* SnCl(OH)$_{4}$(H$_{2}$O)⁻ (aq), octahedral, singlet: B3LYP-D4/C-PCM with no outer waters r(Sn–Cl) 2.492 Å, shortest distance from Sn to a coordinated hydroxide oxygen 2.045 Å, longest Sn–OH bond length 2.054 Å, length of the Sn–O(aqua) bond 2.389 Å
* Al$_{0.75}$Sc$_{0.25}$N (wurtzite), Y content 8.33% of cation sites, stress-free, one quasi-random Al32Sc12Y4N48 cell: HSE06 hybrid DFT (remark: the same calculation in r2SCAN+rVV10 missed its lab check) electromechanical coupling coefficient k_t² 18.3 %
* amorphous TiO$_{2}$ surface bearing 4.1 OH groups per nm², butanal adsorbed, 1.46 nm² cell, gas at 10 Pa: transition-state theory on HSE06-D3(BJ)//r²SCAN+rVV10 (remark: not checked against measurements; one patch of a glass that a learned potential made) log10 of the equilibrium fractional coverage of the molecular (non-dissociated) precursor state at 250 °C, ignoring its reactions -2.6
* β-Si3N4 in P63/m, interstitial Ir, in its lowest form at each charge: r2SCAN meta-GGA (remark: not checked against measurements) trace of the relaxation volume tensor for q = +1, E$_{F}$ at the VBM 3.5 Å³, relaxation volume ΔV$_{rel}$ of the +1 charge state, Fermi energy at the conduction band edge 5.8 Å³
* the gas-phase dissociative electron attachment e⁻ + PtBr(CO)2 → PtBr(CO)⁻ + CO: CCSD(T)//ωB97X-D3(BJ) (remark: not checked against measurements) thermodynamic threshold energy at 0 K -2.75 eV
* niobium-doped 2H-MoSe$_{2}$ (P63/mmc) at a doping level of 3.2×10²⁰ atoms/cm³ (2% Mo-site substitution), bulk layered crystal, periodic array of neutral dopants, at the undoped r2SCAN+rVV10 lattice, no spin-orbit coupling: TASK on r²SCAN+rVV10 geometries (remark: the same calculation in HSE06 missed its lab check) computed E$_{g}$(doped) − E$_{g}$(undoped), taken between host-like band edges -0.027 eV
* gas-phase dissociative electron attachment e⁻ + Ga(NHMe) → Ga + NHMe⁻: r²SCAN-D4//ωB97X-D3(BJ) (remark: not checked against measurements) thermodynamic threshold energy at 0 K 2.96 eV
* MoO$_{2}$I$_{2}$* dissociation to MoOI$_{2}$* + O* at the (111) surface of molybdenum: rev-vdW-DF2 (remark: this method missed its lab check; it probably has a faster way to split) energy of the activated complex relative to the reactant in the gas phase -6.67 eV
* Y,Ta-codoped polar orthorhombic ZrO$_{2}$ (Pca2₁) with 6.25% Y and 6.25% Ta on the cation sites, (001) film at -2% biaxial strain, one quasi-random Zr28Y2Ta2O64 cell, single domain, axis 1 the long one and 3 along the polarization as counted from fluorite: GGA-PBEsol (remark: not checked against measurements) substrate-clamped piezoelectric constant d$_{33}$,f in the out-of-plane direction -2.41 pm/V
* O-covered Ir(111) (0.25 ML, fcc sites, 2×2), surface O atom (bonded to 3 Ir, and to Sn of the adsorbate; level with the adsorbate-free surface's top heavy atom) beside intact adsorbed Sn(NMe2)4, coverage 0.98 per nm²: r²SCAN ΔSCF on r²SCAN+rVV10 geometries (remark: its lab check passed, but had no case like this; partly dissociated, with a bond stretched by over 18%) O 1s core-level binding energy relative to E$_{F}$ (calibrated against one experimental peak) 530.40 eV
* tetragonal (P42/nmc) HfO2 with Sn on 3.12% of the cation sites, stress-free, one quasi-random Hf31SnO64 cell: GGA-PBEsol (remark: the same calculation in r2SCAN+rVV10 missed its lab check) energy above the polar orthorhombic phase (Pca2_1) 72.1 meV per formula unit
* polar orthorhombic (Pca21) ZrO$_{2}$ with Ti on 12.5% of the cation sites, stress-free, one quasi-random Zr28Ti4O64 cell, uniform polarization reversal with oxygen crossing the cation planes, through Pbcm: DFT-LDA (remark: not checked against measurements) switching barrier E$_{b}$ 99.5 meV per formula unit, E$_{reversed}$ − E$_{initial}$ (dopants fixed in place) -0.1 meV per formula unit, ferroelectric polarization P$_{s}$ along c, half of the total reversal 2P_s 67.2 μC/cm²